{"formula": "trigonal Pd2Au7", "sg": "P-31m", "xc": "PET-OMat-S (machine-learned potential)", "volume [Å³/atom]": 17.3}
{"formula": "monoclinic Ba3Sr2CaF6", "sg": "C2/m", "xc": "AM05", "remark": "doubtful: it includes the strain energy of another functional's geometry", "energy of mixing from BaCaF2 and BaSrF2 in the R-3m structure [meV/atom]": 2.151}
{"formula": "beta-gold monoselenide", "sg": "C2/m", "case": "+1.5% uniaxial strain along [001]", "xc": "r2SCAN+D3(BJ)", "density of states within about 0.2 eV of the Fermi level [states/eV per atom]": 0.054}
{"formula": "tetragonal CaMgCu", "sg": "P4/nmm", "xc": "GGA-PBEsol", "density of states within about 0.2 eV of the Fermi level [states/eV per atom]": 0.581, "shear modulus (Hill average) [GPa]": 20.15, "Young's modulus (Hill average) [GPa]": 52.08, "elastic constant C11 [GPa]": 62.26, "elastic constant C12 [GPa]": 35.94, "elastic constant C13 [GPa]": 29.39}